{"formula": "(100) GaI5Na4 surface", "sg": "No. 12", "case": "19.7 Å thick film", "xc": "PET-MAD-S 1.6 (machine-learned potential)", "surface energy σ [J/m^2]": 0.30}
{"formula": "(10-10) PoTi surface", "sg": "No. 194", "case": "12.9 Å thick film", "xc": "r2SCAN", "surface energy σ [J/m^2]": -0.06}
{"formula": "(110) CuHfPd surface", "sg": "No. 107", "case": "11.9 Å thick film", "xc": "r2SCAN+SOC", "remark": "doubtful: it includes the strain energy of another functional's geometry", "surface energy σ [J/m^2]": 1.72}
{"formula": "(110) Au4LaY surface", "sg": "No. 123", "case": "10.6 Å thick film", "xc": "MACE-MPA-0 (machine-learned potential)", "surface energy σ [J/m^2]": 0.65}
{"formula": "(110) O2Ru surface", "sg": "No. 12", "case": "9.0 Å thick film", "xc": "HSE03", "remark": "doubtful: it includes the strain energy of another functional's geometry", "surface energy σ [J/m^2]": 1.60}
{"formula": "(110) FeInSc2 surface", "sg": "No. 123", "case": "9.0 Å thick film", "xc": "PBEsol", "remark": "doubtful", "surface energy σ [J/m^2]": 1.64}
{"formula": "(110) Ga2GeMgO6 surface", "sg": "No. 15", "case": "12.9 Å thick film", "xc": "SevenNet-l3i5+D3(BJ) (machine-learned potential)", "surface energy σ [J/m^2]": 1.12}
{"formula": "FrK2As", "sg": "Fm-3m", "case": "(110) surface, 11.7 Å film", "xc": "mBEEF", "remark": "doubtful: it includes the strain energy of another functional's geometry", "surface energy σ [J/m^2]": 0.22}
{"formula": "(100) AlBiO4 surface", "sg": "No. 65", "case": "6.5 Å thick film", "xc": "HSE06", "remark": "doubtful: it includes the strain energy of another functional's geometry", "surface energy σ [J/m^2]": 1.62}
{"formula": "(311) Ni3Si surface", "sg": "No. 221", "case": "7.3 Å thick film", "xc": "r2SCAN", "surface energy σ [J/m^2]": 2.53}
{"formula": "MoPtNi2", "sg": "I-4m2", "case": "(100) surface, 3.6 Å film", "xc": "BEEF-vdW", "remark": "doubtful: it includes the strain energy of another functional's geometry", "surface energy σ [J/m^2]": 2.41}
{"formula": "Li2BaAs2", "sg": "I4/mmm", "case": "(100) surface, 9.0 Å film", "xc": "HSE06", "surface energy σ [J/m^2]": 0.82}